When MgMoB4 (P6/mmm) is calculated with r2SCAN, with faces that PET-OMat relaxed and DFT didn't, the formation energy of a 5 nm nanoparticle (slabs relaxed with an MLIP only) is -0.186 eV per atom.
When BaO₅Si₂ (#31) (face: (0 1 0)) is calculated with r2SCAN, with faces that PET-OMat relaxed and DFT didn't, the formation energy of a 5 nm nanoparticle (slabs relaxed with an MLIP only) is -3.068 eV per atom.
We ran r2SCAN, with faces that PET-OMat relaxed and DFT didn't on AlF₄Li (#14) and found that its formation energy of a 5 nm nanoparticle (slabs relaxed with an MLIP only) is -3.617 eV per atom.
We ran r2SCAN, with faces that PET-OMat relaxed and DFT didn't on B₂NaO₆Sb (#148) (face: (0 0 1)) and found that its formation energy of a 5 nm nanoparticle (slabs relaxed with an MLIP only) is -2.148 eV per atom.